{"formula": "ZnGaInO₄", "sg": "P2/m", "case": "gallium–oxygen divacancy (V_Ga–V_O), cation-ordered cell, O site with 2 Ga + 2 Zn neighbours and average bond length 1.99 Å, M = 1 μB at charge 0, M = 0 μB at charge -1", "xc": "DD-r²SCAN", "remark": "such values missed their lab check", "vertical emission energy if radiative (electron capture at charge 0) [eV]": 0.96, "vertical photoionization energy (electron release from charge -1) [eV]": 3.36, "vertical emission energy if radiative (hole capture at charge -1) [eV]": 0.73, "vertical photoionization energy (hole release from charge 0) [eV]": 3.13}
{"formula": "SiO₂ (amorphous, 4.1 surface OH per nm²)", "case": "Cl atom (in Cl4HOSi2; bonded to Si; one of 4 alike) of the adsorbed product of the step O-Si(SiCl3)Cl2* + H2O → O-Si(SiCl3)Cl(OH)* + HCl (earlier: Si2Cl6 binds at O-H and loses Cl as HCl; SiCl3 = trichlorosilyl), at a coverage of 0.69/nm²", "xc": "PBEsol ΔSCF on r²SCAN+rVV10 geometries", "remark": "not checked against measurements; one small patch, and a learned potential made the glass; the surface is metastable, as it has a lower form; the product may have lower forms", "core-level Cl 2p3/2 binding-energy shift (relative to Cl bonded to Si in gaseous Si2Cl6) [eV]": -0.73}
{"formula": "gaseous SiMe3(OH)⁺", "case": "doublet, cation of: hydroxytrimethylsilane", "xc": "ωB97X-D3(BJ)", "shortest Si-C distance (center to ligand) [Å]": 1.835, "longest Si-C distance (center to ligand) [Å]": 2.216, "Si-O distance [Å]": 1.608, "smallest C-Si-C angle [degrees]": 99, "largest C-Si-C angle [degrees]": 122, "smallest C-Si-O angle [degrees]": 99}
{"formula": "the reaction AlH2(N(CH3)3)* → AlH2* + N(CH3)3* on Al-terminated θ-CuAl2(001)", "xc": "harmonic transition-state theory on rev-vdW-DF2", "remark": "this method missed its lab check on barriers", "log10 of the forward rate constant in s⁻¹ (200 °C)": 5.6, "log10 of the forward rate constant in s⁻¹ (300 °C)": 7.0, "log10 of the forward rate constant in s⁻¹ (400 °C)": 8.0, "log10 of the backward rate constant in s⁻¹ (300 °C, per site at unit coverages)": 7.5}
{"formula": "hfac* + NH₃* → Hhfac* + NH₂* on Ir(211)", "case": "Hhfac: hexafluoroacetylacetone (enol), hfac: hexafluoroacetylacetonate", "xc": "rev-vdW-DF2", "remark": "this method missed its lab check; a lower minimum lies just before the saddle", "activation barrier from the separately adsorbed reactants [eV]": 1.19}
{"formula": "gaseous HfEtCl", "case": "name: chloro(ethyl)hafnium", "xc": "ωB97M-V//ωB97X-D3(BJ)", "Hf 5d share of the extra electron's orbital in the relaxed anion [%]": 91, "share of the extra electron's orbital in the relaxed anion that lies outside the free atoms' occupied shells [%]": 7, "root-mean-square radius of the extra electron's orbital in the relaxed anion [Å]": 1.6}
{"formula": "clean TiN(100) surface", "case": "C atom (bonded to 2 H and 2 C; one of 2 alike) of intact adsorbed BuSH, at a coverage of 0.86/nm²", "xc": "r²SCAN ΔSCF on r²SCAN+rVV10 geometries", "remark": "not checked against measurements; the hole is probably overscreened in this small cell", "core-level C 1s binding-energy shift (relative to C bonded to 2 H and 2 C in gaseous BuSH, 1.52 and 1.53 Å from its heavy neighbours, after adding the adsorbate-free surface's work function) [eV]": -1.43, "final-state (screening) part of the C 1s shift (relative to C bonded to 2 H and 2 C in gaseous BuSH, 1.52 and 1.53 Å from its heavy neighbours, after adding the adsorbate-free surface's work function) [eV]": -1.79}
{"formula": "elementary step COOH* → CO₂* + H* on the Si-terminated (011) surface of PtSi (axes b < a < c)", "xc": "optB88-vdW//rev-vdW-DF2", "remark": "the same calculation in rev-vdW-DF2 missed its lab check", "activation barrier from the adsorbed reactant [eV]": 0.75}
{"formula": "Co(EtCp)2 adsorbed on Co(0001)", "xc": "detailed balance with unit sticking on rev-vdW-DF2", "remark": "this method missed its lab check on binding energies", "log10 of the desorption rate constant in s⁻¹ (200 °C)": 0.3, "log10 of the desorption rate constant in s⁻¹ (300 °C)": 3.6, "log10 of the desorption rate constant in s⁻¹ (400 °C)": 5.9}
{"formula": "the gas-phase dissociative electron attachment e⁻ + V(NEtMe) → V⁻ + NEtMe", "xc": "r²SCAN-D4//ωB97X-D3(BJ)", "remark": "not checked against measurements", "thermochemical threshold energy at 0 K [eV]": 2.56}
{"formula": "the aqueous equilibrium C7H5NO4 ⇌ C7H4NO4⁻ + H⁺", "case": "ligand, in any protonation state: dipicolinate", "xc": "PBE0-D3(BJ)/SMD//B3LYP-D4 with no outer waters and a literature proton hydration energy", "remark": "the same calculation in ωB97M-V/SMD missed its lab check; the method's mean absolute error on like measurements is 3.8 log units", "pKa at 25 °C": 3.0}
{"formula": "Si₀.₅Ge₀.₅(100) 2×1 with a single Cl bonded to each dimer atom", "case": "etch step (*Si)GeCl3 + Cl2(g) → *SiCl + GeCl4(g) (Cl2 breaking the last Ge-Si back bond; once the site has reacted with 2 Cl2), initial first coordination shell of one Ge: Cl at 2.17, 2.17, 2.17 Å and Si at 2.52 Å, in-plane cell area 1.22 nm²", "xc": "r²SCAN+rVV10", "remark": "includes the strain of a crowded layer; one random arrangement of the alloy", "length of the new Si-Cl bond in the product [Å]": 2.10}
{"formula": "perovskite SrHfO3 with 2 Ca for Sr in 8 formula units", "case": "one quasi-random cell, stress-free, space group P21/m, pseudocubic axes a ≤ b ≤ c", "xc": "PBEsol on r²SCAN+rVV10 geometries", "remark": "not checked against measurements", "mean Born effective charge of Hf along a [e]": 5.65, "mean Born effective charge of Hf along b [e]": 5.68, "mean Born effective charge of Hf along c [e]": 5.72, "mean Born effective charge of O along a [e]": -2.71, "mean Born effective charge of O along b [e]": -2.71, "mean Born effective charge of O along c [e]": -2.75}
{"formula": "gas-phase dissociative attachment (e + BCl₂(OH) → Cl + BCl(OH)⁻, anion made up of weakly associated fragments)", "xc": "ωB97M-V//ωB97X-D3(BJ)", "remark": "not checked against measurements", "thermochemical threshold energy at 0 K [eV]": 3.14}
{"formula": "diamond cubic Si", "sg": "Fd-3m", "case": "interstitial Re, charge -1, spin 1, about Td symmetry", "xc": "r²SCAN on HSE06 geometries", "remark": "sensitive to the k-mesh", "net spin on all the Re atoms [electrons]": 0.50, "net spin on all the Si atoms [electrons]": 1.50}
{"formula": "a-Ta₂O₅ with an OH site density of 4.7 sites/nm²", "case": "reaction Ru(PhEt)(Et-chd) → Ru(PhEt)* + Et-chd (Ru(PhEt)(Et-chd) = (1-ethyl-1,4-cyclohexadiene)(ethylbenzene)ruthenium), 1.27 nm² slab cell, gas phase at 10 Pa", "xc": "transition-state theory on r²SCAN+rVV10", "remark": "this method missed its lab check on sticking probabilities; a lower path may exist; a structure isn't fully relaxed; one patch of a glass that a learned potential made; the saddle may be that of another motion; the slab has a lower form; with estimated vibrations", "log10 of the prefactor of the reaction from the adsorbed state in s⁻¹ (250 °C)": 11.7, "log10 of the rate constant of the reaction from the adsorbed state in s⁻¹ (250 °C)": -14.2}
{"formula": "tetragonal HfO₂:La,Mo (P42/nmc, 12.5% La and 6.25% Mo relative to all cations)", "case": "zero external stress, random alloy modelled by one Hf₂₆La₄Mo₂O₆₄ SQS", "xc": "HSE06 on r²SCAN+rVV10 geometries", "remark": "the same calculation in r2SCAN+rVV10 missed its lab check; the tetragonal cell is distorted, and is tetragonal only on average", "energy relative to the polar Pca21 phase [meV per formula unit]": -26.0}
{"formula": "AlFI₃* on Al-terminated Al₃Ta(110)", "xc": "optB88-vdW//rev-vdW-DF2", "remark": "the same calculation in rev-vdW-DF2 missed its lab check; an adsorbate has partly split; some starts fell apart, so it may be short-lived", "formation energy (against Al(s), HF(g), HI(g) and H2(g)) [eV]": -6.95}
{"formula": "a-HfO₂ with an OH site density of 6.7 sites/nm²", "case": "reaction O-H* + HfCl4 → O-HfCl3* + HCl at a full inhibitor layer of bis(dimethylamino)dimethylsilane (bound by SiMe2(NMe2)2 + H* → SiC4H12N* + C2H7N; 1.7 per nm²), 1.19 nm² slab cell, gas phase at 10 Pa", "xc": "transition-state theory on rev-vdW-DF2//r²SCAN+rVV10", "remark": "not checked against measurements; one patch of a glass that a learned potential made; other bonds change too; with estimated vibrations", "log10 of the reverse rate constant in s⁻¹ (250 °C)": -3.8, "Arrhenius activation energy of desorption of the gaseous product (250 °C) [eV]": 0.29, "log10 of the rate constant of desorption of the gaseous product in s⁻¹ (250 °C)": 11.4}
{"formula": "nitrogen-doped HfO₂, monoclinic P21/c polymorph, 3.12% anion-site substitution, 1.56% of O sites vacant as compensation", "case": "sharing the in-plane lattice of the polar phase's (001) film at +2% biaxial strain, in the orientation where its own energy is lowest, Hf₃₂O₆₁N₂ computational cell", "xc": "DFT-r2SCAN", "remark": "not checked against measurements", "shortest edge of the pseudocubic cell [Å]": 5.133, "middle edge of the pseudocubic cell [Å]": 5.134, "longest edge of the pseudocubic cell [Å]": 5.347}
{"formula": "formation of 2 hydrogen adatoms from adsorbed H₂ on silicon-terminated IrSi(011) in the b < a < c cell setting", "xc": "RPBE//rev-vdW-DF2", "remark": "not checked against measurements", "reaction energy (each species adsorbed separately) [eV]": -0.48}
{"formula": "O-precovered Ru(0001) (0.25 ML, hcp sites, 2×2)", "case": "N atom (bonded to 3 F, and to Ru of the surface) of intact adsorbed NF3, at a coverage of 0.99/nm²", "xc": "RPBE ΔSCF on r²SCAN+rVV10 geometries", "remark": "not checked against measurements; at best metastable, as a reacted form is lower", "core-level N 1s binding-energy shift (relative to N bonded to 3 F in gaseous NF3, after adding the adsorbate-free surface's work function) [eV]": -4.01}
{"formula": "SiCl4 adsorbed on β-Si3N4(10-10) with 4.5 NH2 and 4.5 NH per nm²", "case": "coverage 0.76 per nm², intact", "xc": "HSE06-D3//r²SCAN+rVV10", "remark": "not checked against measurements", "adsorption energy (negative if bound) [eV]": -1.04}
{"formula": "Cu", "sg": "Fm3̄m", "case": "freestanding 0.76-nm-thick (110)-oriented thin film, slab of 6 atomic layers, ordered Cl adlayer (5.5 atoms/nm²) on the top surface", "xc": "PBEsol on rescaled r²SCAN geometries", "remark": "not checked against measurements", "adsorption energy per Cl atom (against ½ Cl2, negative if bound, without zero-point energy) [eV]": -2.23}
{"formula": "C2H4 adsorbed on amorphous Al2O3 with 7.2 OH per nm²", "case": "coverage 0.90 per nm², intact", "xc": "RPBE-D3//r²SCAN+rVV10", "remark": "not checked against measurements; one small patch, and a learned potential made the glass; the surface is metastable, as it has a lower form", "adsorption energy (negative if bound) [eV]": -0.44}
{"formula": "loss of one H atom from a ligand of adsorbed Ni(acac)2 yielding Ni(CH₃C(O)CHC(CH₂)O)(acac)* and H* on Ni(111)", "case": "acac: acetylacetonate", "xc": "harmonic transition-state theory on optB88-vdW//rev-vdW-DF2", "remark": "the same calculation in rev-vdW-DF2 missed its lab check on barriers", "log10 of the forward rate constant in s⁻¹ (200 °C)": 9.8, "log10 of the forward rate constant in s⁻¹ (300 °C)": 10.5, "log10 of the forward rate constant in s⁻¹ (400 °C)": 11.0, "log10 of the backward rate constant in s⁻¹ (300 °C, per site at unit coverages)": 6.7, "log10 of the reaction probability per collision from the gas (300 °C)": 0.0}
{"formula": "antipolar Pbca-Hf₀.₅Zr₀.₅O₂ with 6.25% of the host cations replaced by silicon", "case": "lattice-matched to the polar phase's (111) plane under -1% biaxial strain, own minimum-energy orientation, cation disorder from a single Hf₁₅Zr₁₅Si₂O₆₄ SQS", "xc": "HSE06 on r²SCAN+rVV10 geometries", "remark": "not checked against measurements", "highest filled level relative to the polar Pca21 film's (aligned at the anions) [eV]": 0.13, "lowest empty level relative to the polar Pca21 film's (aligned at the anions) [eV]": -0.31}
{"formula": "t-HfO₂:Gd (P42/nmc) with 12.5% Gd on the cation sublattice and 3.12% charge-compensating V_O on the O sublattice", "case": "lattice-matched to the polar phase's (111) plane under -2% biaxial strain, own minimum-energy orientation, cation disorder from a single Hf₂₈Gd₄O₆₂ SQS", "xc": "DFT-PBEsol", "remark": "not checked against measurements; the tetragonal cell is distorted, and is tetragonal only on average", "mean optical permittivity": 5.06}
{"formula": "HBr adsorbed on the hydroxylated (0001) surface of wurtzite ZnO with 5.6 bridging OH per nm²", "case": "molecular adsorption, coverage 0.92 nm⁻²", "xc": "r²SCAN+rVV10", "remark": "not checked against measurements; the slab has an unscreened polarization field; at best metastable, as a reacted form is lower in r2SCAN+rVV10; a bond of the surface opens", "adsorption energy (negative if bound) [eV]": -0.22}
{"formula": "h-BN", "sg": "P63/mmc", "case": "K on B's site", "xc": "r²SCAN+rVV10", "remark": "the spin is unsure; this charge state isn't settled", "local moment on the K atom (charge 0, in its PAW sphere) [μB]": 0.00}
{"formula": "TaC", "sg": "Fm3̄m", "case": "interstitial oxygen (Oᵢ) diffusion, rate-limiting transition state for 3D diffusion, O with 1 C and 3 Ta neighbors", "xc": "DFT-r2SCAN", "Bader charge of O [e]": -1.13, "Bader volume of O [Å³]": 7.2}
{"formula": "the gas-phase dissociative electron attachment e⁻ + Ti(MeCp)Cl3 → TiCl3 + MeCp⁻", "xc": "ωB97M-V//ωB97X-D3(BJ)", "remark": "not checked against measurements", "thermochemical threshold energy at 0 K [eV]": 1.38}